According to MS-PBEl, the (010) surface of TiV2C2 (Immm) (4.0 Å film) (remark: doubtful: it includes the strain energy of another functional's geometry) has a surface energy of 2.4 J/m2. At the BEEF-vdW level, Sc<sub>5</sub>As<sub>4</sub>Se (010) (No. 71) (5.4 Å film) (remark: doubtful: it includes the strain energy of another functional's geometry) shows a surface energy of 0.7 J/m2. According to PBEsol, the (110) surface plane of Zr<sub>2</sub>Pt<sub>3</sub>Si<sub>4</sub> (zirconium platinum silicide) (No. 64) (10.1 Å film) has a surface energy of 1.6 J/m2. According to PBEsol, intermetallic V<sub>6</sub>Mo (11-20) (No. 148) (16.7 Å film) has a surface energy of 3.1 J/m2. According to r2SCAN+SOC, intermetallic Sc<sub>3</sub>Pt<sub>2</sub>Ga<sub>3</sub> (10-10) (No. 189) (12.2 Å film) has a surface energy of 1.7 J/m2. At the PBEsol level, ordered In<sub>0.2</sub>Ga<sub>0.8</sub>P (100) (No. 119) (3.9 Å film) shows a surface energy of 0.7 J/m2. At the HISS level, intermetallic La<sub>4</sub>Zn<sub>3</sub>Ga (11-20) (No. 166) (7.8 Å film) (remark: doubtful: it includes the strain energy of another functional's geometry) shows a surface energy of 0.8 J/m2. According to HSEsol, the (101) surface plane of Co<sub>3</sub>Si (cobalt silicide) (No. 140) (4.0 Å film) (remark: doubtful: it includes the strain energy of another functional's geometry) has a surface energy of 1.7 J/m2. At the HSE06 level, the (11-20) surface plane of SrHfP<sub>2</sub> (strontium hafnium phosphide) (No. 160) (7.6 Å film) (remark: doubtful: it includes the strain energy of another functional's geometry) shows a surface energy of 0.9 J/m2. At the r2SCAN+D3(BJ)+SOC level, Ba<sub>2</sub>CdB<sub>2</sub>O<sub>6</sub> (100) (No. 12) (12.7 Å film) shows a surface energy of 1.0 J/m2. According to GAM, C14 Laves phase ScTc<sub>2</sub> (10-10) (4.5 Å film) (remark: doubtful: it includes the strain energy of another functional's geometry) has a surface energy of 2.5 J/m2. At the PBEsol level, intermetallic Sc<sub>5</sub>Fe (100) (No. 12) (20.4 Å film) shows a surface energy of 1.1 J/m2. According to r2SCAN, the (100) surface plane of Ti<sub>2</sub>CuH<sub>2</sub> (titanium copper hydride) (No. 139) (6.2 Å film) has a surface energy of 1.9 J/m2. At the GAM level, the (001) surface of CoGeO3 (C2/c) (4.9 Å film) (remark: doubtful: it includes the strain energy of another functional's geometry) shows a surface energy of 0.6 J/m2. According to HSE06, the (11-20) surface plane of ZrNbAlC (zirconium niobium aluminum carbide) (No. 187) (7.9 Å film) (remark: doubtful: it includes the strain energy of another functional's geometry) has a surface energy of 2.4 J/m2. At the r2SCAN level, the (11-20) surface of Ba4Rh2AuZn (P-6m2) (11.3 Å film) shows a surface energy of 0.5 J/m2. At the PET-OMat-S (machine-learned potential) level, intermetallic Ag<sub>2</sub>CuAl<sub>4</sub> (110) (No. 44) (11.3 Å film) shows a surface energy of 0.6 J/m2. At the PET-OMat-S (machine-learned potential) level, the (110) surface of Sc2AsSb (P4/mmm) (14.0 Å film) shows a surface energy of 0.5 J/m2. At the PET-OMat-S (machine-learned potential) level, intermetallic Rh<sub>4</sub>CoNi<sub>5</sub> (110) (No. 12) (10.5 Å film) shows a surface energy of 2.4 J/m2. According to r2SCAN+SOC, the (010) surface of Ga2Al3PAs4 (Imm2) (8.0 Å film) (remark: doubtful: it includes the strain energy of another functional's geometry) has a surface energy of 0.8 J/m2. According to r2SCAN+SOC, cubic Zr<sub>2</sub>C (001) (9.3 Å film) has a surface energy of 1.8 J/m2. According to PBEsol, the (100) surface of TaNbIn (I4mm) (3.5 Å film) has a surface energy of 2.2 J/m2. At the HSEsol level, intermetallic Cu<sub>2</sub>Zn<sub>3</sub> (100) (No. 43) (6.5 Å film) (remark: doubtful: it includes the strain energy of another functional's geometry) shows a surface energy of 1.2 J/m2. At the PBEsol level, the (001) surface of V4SbSe8 (F-43m) (15.3 Å film) shows a surface energy of 0.3 J/m2.